- Se_N-doped cubic BN (F-43m) at 1.56% N-site occupancy (1.3×10^21 cm^-3), periodic impurity array (q = 0), undoped r2SCAN latt. params., site sym. -43m: r2SCAN meta-GGA (remark: not checked against measurements) ⟨dNN⟩ around Se 1.843 Å, Se displacement from the substitutional site 0.00 Å, mean undoped-host bond length at the substitution site 1.563 Å
- 2H-MoTe₂ (P63/mmc) with a substitutional Se_Te density of 5.4×10²⁰ cm⁻³ (2.08% of the Te sublattice), bulk layered host, neutral dopants in periodic supercell geometry, lattice parameters held at undoped r2SCAN+rVV10 values, site sym. 3m: r²SCAN+rVV10 (remark: not checked against measurements) ⟨dNN⟩ around Se 2.547 Å, Se displacement from the substitutional site 0.22 Å, mean undoped-host bond length at the substitution site 2.722 Å